| Formula | Space group | Theory | Remark | Enthalpy of mixing ΔH_mix from the I4/mmm end members Ca2TeF2 and Ca2SeF2 [meV per atom] |
|---|---|---|---|---|
| Ca4TeSeF4 | Cmmm | WC | doubtful: it includes the strain energy of another functional's geometry | 8.544 |